Simulation summary

| Compound | Space group | System | Functional | Remark | Result |
|---|---|---|---|---|---|
| MnRb3Cl5 | I4/mcm | on the lattice of Cs3MnCl5 | r2SCAN | - | average distance from each atom to its closest neighbor 2.847 Å; average first-shell bond length around the Rb site 3.640 Å |
| Ni5U | F-43m | +3% biaxial strain in the (001) plane, other dimensions held | r2SCAN | - | average distance from each atom to its closest neighbor 2.520 Å; min. U–1NN distance 2.796 Å; maximum distance from U to its first-shell neighbors 2.958 Å |
| CdI2-type hafnium ditelluride | - | +2.25% shear strain between [1-100] and [11-20] | r2SCAN+D3(BJ) | - | average distance from each atom to its closest neighbor 2.869 Å; min. Hf–1NN distance 2.869 Å; maximum distance from Hf to its first-shell neighbors 2.887 Å |
| C6H6S6 | P2_1/c | +2.4% uniaxial strain along [010], other dimensions held | HSE06+D3 | - | average distance from each atom to its closest neighbor 1.311 Å; min. C–1NN distance 1.085 Å; maximum distance from C to its first-shell neighbors 1.096 Å |
| Ga4Mo3Mn | P4/mmm | - | PBEsol | not the ground state | average distance from each atom to its closest neighbor 2.667 Å; a-axis lattice constant 3.245 Å; unit cell dimension c 11.00 Å; avg. NN distance at the Mo site (8 neighbors) 2.678 Å |
| Cu3Ti2 | I4/mmm | +2.25% shear strain between [001] and [100] | PBEsol | - | average distance from each atom to its closest neighbor 2.556 Å; min. Ti–1NN distance 2.585 Å; maximum distance from Ti to its first-shell neighbors 3.090 Å |
| In7P5As2 | I-4m2 | +4.5% biaxial strain in the (100) plane, other dimensions held | r2SCAN | - | average distance from each atom to its closest neighbor 2.638 Å; min. P–1NN distance 2.621 Å; maximum distance from P to its first-shell neighbors 2.667 Å |
| rokühnite (H4FeO2Cl2) | - | +3% uniaxial strain along [001], other dimensions held | r2SCAN | doubtful: the cells may be in different spin or electronic states, so their differences needn't come from the stated change | average distance from each atom to its closest neighbor 1.385 Å; min. Fe–1NN distance 2.062 Å; maximum distance from Fe to its first-shell neighbors 2.062 Å |
| LiCoBa2N | P4/mmm | on the lattice of Ba2CoAgN | r2SCAN | - | average distance from each atom to its closest neighbor 2.544 Å; avg. NN distance at the Li site (10 neighbors) 3.420 Å |
| VNi2Zn3 | P4/mmm | on the lattice of NbNi2Zn3 | r2SCAN | - | average distance from each atom to its closest neighbor 2.545 Å; avg. NN distance at the V site (12 neighbors) 2.752 Å |
| C16H10ZnN4S4 | C2 | +2% biaxial strain in the (010) plane, other dimensions held | r2SCAN+D3(BJ) | - | average distance from each atom to its closest neighbor 1.255 Å; min. H–1NN distance 1.082 Å; maximum distance from H to its first-shell neighbors 1.083 Å |
| Co2FeTa2 | Immm | on the lattice of Zr2FeCo2 | PBEsol | - | average distance from each atom to its closest neighbor 2.463 Å; avg. NN distance at the Ta site (15 neighbors) 2.956 Å |
| In7MgCaSr | P-4m2 | - | r2SCAN | - | average distance from each atom to its closest neighbor 3.007 Å; a-axis lattice constant 4.744 Å; unit cell dimension c 24.90 Å; average first-shell bond length around the In site 2.915 Å |
| Hg2Cd4S2Te3Se | Cm | on the lattice of Hg2Zn4S2Te3Se | r2SCAN | - | average distance from each atom to its closest neighbor 2.561 Å |
| δ-potassium hexafluoroaluminate | - | +2% biaxial strain in the (001) plane, other dimensions held | HSE06 | - | average distance from each atom to its closest neighbor 2.145 Å; min. F–1NN distance 1.810 Å; maximum distance from F to its first-shell neighbors 1.828 Å |
| GdKTe2 | R-3m | +1.5% uniaxial strain along [1-100], other dimensions held | PBEsol | - | average distance from each atom to its closest neighbor 3.195 Å; min. Te–1NN distance 3.097 Å; maximum distance from Te to its first-shell neighbors 3.518 Å |
| MnFe2Pd2Ni7 | Pmm2 | +3% biaxial strain in the (001) plane, other dimensions held | PBEsol | - | average distance from each atom to its closest neighbor 2.531 Å; min. Pd–1NN distance 2.585 Å; maximum distance from Pd to its first-shell neighbors 2.628 Å |
| cubic VPbO3 | - | on the lattice of BaVO3 | r2SCAN | - | average distance from each atom to its closest neighbor 2.132 Å; avg. NN distance at the Pb site (12 neighbors) 2.785 Å |
| CdHg2SeTe2 | P3m1 | on the lattice of Hg2ZnSeTe2 | r2SCAN | - | average distance from each atom to its closest neighbor 2.705 Å; avg. NN distance at the Cd site (4 neighbors) 2.692 Å |
| PdNb2S6 | C2/m | +2% uniaxial strain along [010], other dimensions held | r2SCAN+D3(BJ) | - | average distance from each atom to its closest neighbor 2.405 Å; min. Pd–1NN distance 2.327 Å; maximum distance from Pd to its first-shell neighbors 2.340 Å |
| In2Ni3 | P-3m1 | on the lattice of Au3In2 | r2SCAN | - | average distance from each atom to its closest neighbor 2.613 Å; average first-shell bond length around the Ni site 2.810 Å |
| ZrAg2MgSe4 | I-4 | +3.6% biaxial strain in the (001) plane, other dimensions held | HSE06 | - | average distance from each atom to its closest neighbor 2.626 Å; min. Zr–1NN distance 2.564 Å; maximum distance from Zr to its first-shell neighbors 2.564 Å |
| Pt2PdNi3 | P2/m | on the lattice of Co2PdNi3 | PBEsol | - | average distance from each atom to its closest neighbor 2.489 Å; avg. NN distance at the Pt site (12 neighbors) 2.512 Å |
| CuKH3 | I4/mmm | on the lattice of KAuH3 | r2SCAN | - | average distance from each atom to its closest neighbor 1.823 Å; average first-shell bond length around the Cu site 1.537 Å |
| CuAgGaBO4 | I-4 | on the lattice of NaAgGaBO4 | r2SCAN | - | average distance from each atom to its closest neighbor 1.751 Å; avg. NN distance at the Cu site (4 neighbors) 2.201 Å |
| PdCo2Fe | P4/mmm | on the lattice of FeCo2Ni | PBEsol | - | average distance from each atom to its closest neighbor 2.458 Å; avg. NN distance at the Pd site (12 neighbors) 2.464 Å |
| Hg2GeTe4 | I-4 | -3% biaxial strain in the (100) plane, other dimensions held | HSE06 | - | average distance from each atom to its closest neighbor 2.654 Å; min. Te–1NN distance 2.585 Å; maximum distance from Te to its first-shell neighbors 2.837 Å |
| CuLaSe | P4/nmm | on the lattice of LaAuSe | r2SCAN | - | average distance from each atom to its closest neighbor 3.053 Å; avg. NN distance at the Cu site (10 neighbors) 3.412 Å |
| BiOI (bismuth oxyiodide) | - | two-dimensional crystal, +2.25% biaxial strain in its plane | r2SCAN | - | average distance from each atom to its closest neighbor 2.720 Å; thickness between the outermost atoms 6.028 Å; min. Bi–1NN distance 2.368 Å; maximum distance from Bi to its first-shell neighbors 2.368 Å |
| Mn4V3Si | R-3m | +2% uniaxial strain along [1-100], other dimensions held | PBEsol | - | average distance from each atom to its closest neighbor 2.429 Å; min. V–1NN distance 2.413 Å; maximum distance from V to its first-shell neighbors 2.891 Å |
| IrF4 | Fdd2 | +1% biaxial strain in the (100) plane, other dimensions held | r2SCAN | - | average distance from each atom to its closest neighbor 1.928 Å; min. Ir–1NN distance 1.873 Å; maximum distance from Ir to its first-shell neighbors 2.027 Å |
| α-cobalt | P6_3/mmc | -2.4% uniaxial strain along [1-100], other dimensions held | PBEsol | - | average distance from each atom to its closest neighbor 2.408 Å; min. Co–1NN distance 2.408 Å; maximum distance from Co to its first-shell neighbors 2.452 Å |